At the DD-PBE0 on HSE06 geometries level, Cl on O's site next to F on O's site in monoclinic ZrO2 in P21/c (charge +1, spin 1/2, on the O site with 3 Zr at a mean 2.09 Å and the O site with 3 Zr at a mean 2.09 Å, about C1 symmetry) shows a net spin on all the Cl atoms of 0.02 electrons, a net spin on all the F atoms of 0.04 electrons, a net spin on all the O atoms of 0.24 electrons and a net spin on all the Zr atoms of 0.70 electrons.